Calculated properties

Task: estimate the HISS result for Br6CsIn2La (R3, rhombohedral).
Answer: minimum optical phonon frequency ω_min at the Γ point (imaginary modes negative) 30.20 cm-1

Q: What does DFT (LDA) give for Ge8SiSn3 (P3m1, trigonal)?
A: The minimum optical phonon frequency ω_min at the Γ point (imaginary modes negative) is 31.77 cm-1.